{"compound": "Cs₃CeBi₂S₆", "space_group": "No. 12", "method": "r2SCAN+rVV10", "atomic volume [Å³/atom]": 30.6}
{"compound": "TaFeB₄", "space_group": "No. 191", "method": "r²SCAN", "mean atoms-in-molecules (AIM) basin volume for Ta [Å3]": 11.2, "mean atoms-in-molecules (AIM) basin volume for Fe [Å3]": 8.8, "mean atoms-in-molecules (AIM) basin volume for B [Å3]": 7.8}
{"compound": "ScHf₃Te₈", "space_group": "No. 166", "method": "r2SCAN+rVV10", "plasma energy [eV]": 2.53, "Fermi-surface rms average of v_F [×10⁵ m/s]": 5.87, "electrical resistivity times electron MFP [×10⁻¹⁶ Ω m²]": 47.6, "minimum plasma energy ħω_p [eV]": 1.67, "largest intraband plasma frequency [eV]": 2.87, "product of bulk resistivity and mean free path (ρ_0λ) along the optimal axis [×10⁻¹⁶ Ω m²]": 38.0}
{"compound": "Ta₂Fe₅AlB₂", "space_group": "No. 127", "method": "r²SCAN", "density of states at the Fermi level [per eV per atom]": 0.34}
{"compound": "zavaritskite (BiOF)", "method": "r2SCAN shifted to the HSE06 gap with spin–orbit coupling", "refractive index at 589 nm (E ⊥ c)": 2.29, "refractive index for 589 nm light polarised parallel to the c-axis": 2.15, "experiment": "refractive index = 2.213 (zavaritskite, at 589 nm, in the basal plane), refractive index = 2.213 (zavaritskite, at 589 nm)"}
{"compound": "Rh₅Si₃", "space_group": "No. 55", "method": "r²SCAN", "elastic stiffness constant C44 [GPa]": 107, "elastic stiffness constant C55 [GPa]": 128, "elastic stiffness constant C66 [GPa]": 82.9}
{"compound": "Zr₃Rh", "space_group": "No. 63", "method": "r²SCAN", "interband contribution to ε_2 at 0.5 eV": 99, "interband contribution to ε_2 at 0.75 eV": 64, "interband contribution to ε_2 at 1 eV": 50, "interband contribution to ε_2 at 1.25 eV": 38, "interband contribution to ε_2 at 1.5 eV": 35, "interband contribution to ε_2 at 2 eV": 26}
{"compound": "CuAu₆Sn", "space_group": "No. 12", "method": "r²SCAN", "E_form [eV/atom]": 0.01}
{"compound": "Nb₃SeI₆Br", "space_group": "No. 156", "method": "r2SCAN+rVV10", "density-of-states mass of conduction electrons [m_e]": 1.3, "effective density of states for electrons at T = 300 K [cm⁻³]": 3.5e+19, "energy of the next conduction band above the lowest one [eV]": 0.87, "effective mass of holes [m_e]": 4.8, "m_dh* [m_e]": 7.6, "effective valence band density of states (300 K) [cm⁻³]": 5.2e+20}
{"compound": "IrPdSb", "space_group": "P21/m", "method": "r²SCAN", "E_form [eV/atom]": -0.25}
{"compound": "Nb₅GaSn₂", "space_group": "No. 140", "method": "r²SCAN", "elastic stiffness constant C11 [GPa]": 310, "elastic stiffness constant C12 [GPa]": 107, "elastic stiffness constant C13 [GPa]": 95.4, "elastic stiffness constant C33 [GPa]": 300, "elastic stiffness constant C44 [GPa]": 66.4, "elastic stiffness constant C66 [GPa]": 90.4}
{"compound": "KNaPb₂F₆", "space_group": "No. 14", "method": "r2SCAN shifted to the HSE06 gap", "long-wavelength refractive index": 1.65, "optical dielectric constant": 2.73, "refractive index at 589 nm": 1.68, "Δn (long-wavelength limit)": 0.025, "birefringence at 589 nm": 0.027, "Abbe number": 34}
{"compound": "BaPtAs", "space_group": "I41md", "method": "r2SCAN+rVV10", "atomic volume [Å³/atom]": 25.1}
{"compound": "LaY₅Au₄", "space_group": "No. 123", "method": "r²SCAN", "bulk modulus [GPa]": 63}
{"compound": "Ta₅Al", "space_group": "No. 65", "method": "r²SCAN", "computed bandgap [eV]": 0.00}
{"compound": "AgBiTe₂", "space_group": "No. 62", "method": "r2SCAN+rVV10", "Te 5s-band center vs. VBM (occupied states) [eV]": -10.81, "Te 5p PDOS per atom integrated over occupied states": 4.5, "Te 5p-band center vs. VBM (occupied states) [eV]": -2.29}
{"compound": "KPrF₄", "space_group": "No. 62", "method": "r²SCAN", "elastic stiffness constant C44 [GPa]": 23.7, "elastic stiffness constant C55 [GPa]": 31.1, "elastic stiffness constant C66 [GPa]": 36.8}
{"compound": "WMo₂Te₆", "space_group": "No. 187", "method": "r2SCAN+rVV10", "computed logarithmic volume derivative of the minimum direct bandgap [eV]": -1.09, "incompressibility K [GPa]": 29.6}
{"compound": "RbNaPtF6", "space_group": "P312", "method": "r²SCAN", "cohesive energy including spin-orbit coupling [eV/atom]": 3.70}
{"compound": "C₅H₁₂CdCl₃N", "space_group": "No. 9", "method": "r2SCAN+rVV10", "elastic stiffness constant C44 [GPa]": 8.8, "elastic stiffness constant C55 [GPa]": 9.7, "elastic stiffness constant C66 [GPa]": 11.0, "elastic stiffness constant C15 [GPa]": -0.6, "elastic stiffness constant C25 [GPa]": -0.5, "elastic stiffness constant C35 [GPa]": -4.5}
{"compound": "Zr₂Rh₅Si₃", "space_group": "No. 36", "method": "r²SCAN", "density of states at the Fermi level [per eV per atom]": 0.46}
{"compound": "Ca₃(BO₃)₂", "space_group": "No. 58", "method": "r²SCAN", "electron mass parallel to the b-axis [m_e]": 0.53, "conduction-band effective mass along c [m_e]": 0.55, "electron effective mass along a [m_e]": 0.70}
{"compound": "La4CoInSb", "space_group": "Cmcm", "method": "r²SCAN", "atomic volume [Å³/atom]": 31.6}
{"compound": "Cu2Cr3TiS8", "space_group": "R-3m", "method": "r²SCAN", "G [GPa]": 39.5, "elastic modulus (E) [GPa]": 104, "lateral contraction ratio ν": 0.32, "density [g/cm3]": 4.04, "incompressibility K [GPa]": 95.8, "universal elastic anisotropy (A_U)": 0.04}
{"compound": "SrNb4Se8", "space_group": "C2/m", "method": "r2SCAN+rVV10", "atomic volume [Å³/atom]": 25.4}
{"compound": "LaIr₃Sn₂", "space_group": "No. 191", "method": "r²SCAN", "mean net atomic charge of La from Bader analysis [e]": 1.69, "mean net atomic charge of Ir from Bader analysis [e]": -0.99, "mean net atomic charge of Sn from Bader analysis [e]": 0.64}
{"compound": "Ti3FeIr2", "space_group": "P4/mmm", "method": "r²SCAN", "elastic stiffness constant C11 [GPa]": 340, "elastic stiffness constant C12 [GPa]": 111, "elastic stiffness constant C13 [GPa]": 153, "elastic stiffness constant C33 [GPa]": 332, "elastic stiffness constant C44 [GPa]": 93.9, "elastic stiffness constant C66 [GPa]": 84.2}
{"compound": "Ra₃In₂UO₉", "space_group": "No. 164", "method": "HSE", "computed bandgap [eV]": 3.13}
{"compound": "Sc6Sn2O", "space_group": "P-3m1", "method": "r²SCAN", "unsigned on-site spin magnetic moment (Sc, w/ SOC) [Bohr magnetons]": 0.37, "net spin moment with SOC [μB per formula unit]": 4.98}
{"compound": "La3Ni2Cu3", "space_group": "Cmcm", "method": "r²SCAN", "Re(ε) at 633 nm": -4.8, "imaginary dielectric function ε_2(633 nm)": 19}
{"compound": "SrCuAuGe₂", "space_group": "No. 119", "method": "r²SCAN", "ρλ along the worst axis [×10⁻¹⁶ Ω m²]": 16.3}
{"compound": "AgGa₅Sn", "space_group": "No. 123", "method": "r²SCAN", "V_zz at the Ag nucleus [×10²¹ V/m²]": -0.55, "asymmetry parameter η of the Ag EFG tensor": 0.00, "V_zz at the Sn nucleus [×10²¹ V/m²]": -0.87, "asymmetry parameter η of the Sn EFG tensor": 0.00}